First-principles data

compound & symmetry & system & functional & remark & result \\
\hline
V6Au & R-3 & (10-10) surface, 12.9 Å film & HSE & - & mean density of states in a window of roughly ±0.2 eV centred on E_F 0.659 states/eV per atom \\
Pt2Se3Te & P1, no. 1 & neutral Pt vacancy (V_Pt) (next to 3 Se and 3 Te), 36-atom cell, from the pure elements & rVV10 & - & formation enthalpy 2.03 eV \\
Cu2ZnSiSSe3 & P1 & neutral Cu-on-Se antisite (site 2 of 2), 40-atom cell, from the pure elements & r2SCAN+SOC & doubtful: it includes the strain energy of another functional's geometry & formation enthalpy 3.42 eV \\
Nb3VN4 & P3m1, no. 156 & neutral Nb vacancy (Vac_Nb) (site 3 of 3), 32-atom cell & r²SCAN & - & avg. 1NN radial relaxation around the defect (+ outward, − inward) -0.001 angstrom; maximum host-atom displacement Δr_max 0.149 angstrom \\
Hf5Co2Au & I4/mcm, no. 140 & substitutional Ga impurity at the Au site (Ga_Au), 1 in 4 & r2SCAN+SOC & - & substitution energy E_sub 0.37 eV \\
BaGaAlTe4 & - & (100) film, about 8 Å thick (on the ordered crystal's own axes), with Se for the outermost Te & PBEsol+D3 & - & computed bandgap 2.02 eV \\
La3NiAl5 & P31m, no. 157 & neutral Al vacancy (V_Al) (6-fold site), 27-atom cell, from the pure elements & r2SCAN+rVV10 & - & formation enthalpy 1.85 eV \\
B2 nickel monoaluminide & Pm-3m, no. 221 & substitutional vanadium impurity at the Al site, 1 in 16 & DFT-LDA & doubtful: it includes the strain energy of another functional's geometry & substitution energy E_sub 1.51 eV \\
SrZn3 & Pmmn, no. 59 & (100) face, 4.3 Å film & GGA-PBEsol & doubtful & mean density of states in a window of roughly ±0.2 eV centred on E_F 0.775 states/eV per atom \\
NaAcPo2 & R-3m, no. 166 & (11-20) face, 12.0 Å film & optPBE-vdW & - & computed smallest valence-to-conduction band gap at the same k-point 1.021 eV \\
Rb2TcCl2I4 & C2/m, no. 12 & (110) face, 6.1 Å film & r²SCAN & - & surface energy γ 0.08 J m-2 \\
Y6RhZn5 & Cmmm, no. 65 & (010) face, 7.4 Å film & r²SCAN & - & E_vac − E_F 3.53 eV \\
Zr2WTi2C5 & R3m, no. 160 & substitutional Ta impurity at the Zr site (Ta_Zr) (site 1 of 2), 1 in 8 & r²SCAN & - & a 3.164 angstrom; unit-cell edge length c 38.72 angstrom; average of the 6 shortest interatomic distances from the doping site 2.240 angstrom; ΔV_atom/V_atom -0.910 % \\
Hf2Ni4ZnAl & P-3m1 & (11-20) surface, 10.1 Å film & r2SCAN+rVV10 & - & mean density of states in a window of roughly ±0.2 eV centred on E_F 0.633 states/eV per atom \\
V4NiGa & Cmmm, no. 65 & (010) face, 18.6 Å film & GGA-PBEsol & - & computed bandgap 0.00 eV \\
HfPd & Cmcm & Pt substituting for Pd, 1 in 12 & r²SCAN & - & mean density of states in a window of roughly ±0.4 eV centred on E_F 0.578 states/eV per atom \\